ZrAl3-type Pd3Tl in I4/mmm, neutral Pd vacancy (VPd) (site 1 of 3), Pd-rich case, periodic cell with 32 atoms | DFT (r2SCAN) | E_f 0.98 eV
monoclinic ZnAl6SiN8 in Pm, neutral N vacancy (VN) (site 6 of 6), 32-atom cell, chemical potentials of the pure elements | DFT-PBE | E_f 5.82 eV
orthorhombic Cu6AlSn in Pmm2, neutral Cu vacancy (VCu) (site 2 of 4), 32-atom cell, chemical potentials of the pure elements | DFT-PBE (remark: doubtful: it includes the strain energy of another functional's geometry) | E_f 0.64 eV
orthorhombic W3MoTe8 in Pmm2, neutral W vacancy (VW) (site 2 of 3), 24-atom cell, chemical potentials of the pure elements | DFT (r2SCAN) (remark: doubtful: it includes the strain energy of another functional's geometry) | E_f 2.68 eV
Cd4SSe3 in Cm, neutral Se-on-S antisite, 32-atom cell, from the pure elements | MACE-MPA-0 (machine-learned potential) | E_f -0.01 eV
ferroelectric lithium metaniobate, neutral Nb vacancy (VNb), 40-atom cell, chemical potentials of the pure elements | MACE-MPA-0+D3(BJ) (machine-learned potential) | E_f 15.98 eV
orthorhombic zinc telluride (ZnTe) in Imm2, neutral Te vacancy (VTe), (110) biaxial strain ε = -3%, 32-atom cell, Te-rich limit | PET-MAD-S 1.6+D3(BJ) (machine-learned potential) | E_f 3.59 eV
GeSi3O8 in P2/m, neutral Ge vacancy, 72-atom cell, from the pure elements | MACE-MPA-0 (machine-learned potential) | E_f 9.20 eV
monoclinic SnGeSe4 in P2/m, neutral Se-on-Ge antisite defect (SeGe), 24-atom supercell under +1.5% (100) biaxial strain ({0001} of the parent hexagonal lattice), pure-element chemical potentials | PBE+D3(BJ) | E_f 0.71 eV
corundum-type dirhodium trioxide, neutral Rh vacancy (VRh), O-rich case, periodic cell with 40 atoms | WC (remark: doubtful: it includes the strain energy of another functional's geometry) | E_f -0.62 eV
ceria (ceric oxide) in Fm-3m, neutral O interstitial (O_i), Ce-rich case, periodic cell with 24 atoms | DFT-PBE | E_f 7.06 eV
trigonal bismuth tellurium iodide (BiTeI) in P3m1, neutral H at an interstitial site (H_i), 27-atom cell, chemical potentials of the pure elements | PBE+D3 (remark: doubtful: it includes the strain energy of another functional's geometry) | E_f 1.11 eV
W2Se3Te in P-1, neutral Te vacancy, 24-atom cell, from the pure elements | rev-vdW-DF2 | E_f 2.41 eV
rhombohedral NaTlO2 in R-3m, neutral Cu at an interstitial site (Cu_i), 28-atom cell, chemical potentials of the pure elements | DFT (r2SCAN) | E_f 2.27 eV
trigonal GeSi3C3Sn in P3m1, neutral C vacancy (VC) (site 1 of 3), 32-atom cell, chemical potentials of the pure elements | DFT-PBEsol (remark: doubtful: it includes the strain energy of another functional's geometry) | E_f 2.55 eV
InGaZnO4 in Imma, neutral O interstitial, 28-atom cell, from the pure elements | DFT (LDA) (remark: doubtful: it includes the strain energy of another functional's geometry) | E_f 1.12 eV